Simulation summary

1. AcO<sub>2</sub>H<sub>2</sub>Cl [Pnma]: r²SCAN + SOC spin-orbit-induced spin splitting in the valence band 0.00 meV, valence-band linear Rashba/Dresselhaus spin-splitting coefficient 0.00 eV Å, conduction band spin-splitting energy 0.00 meV, spin-splitting strength α in the conduction band 0.00 eV Å
2. FeLa<sub>2</sub>N<sub>2</sub> [I4/mmm]: r2SCAN heat of formation -1.20 eV/atom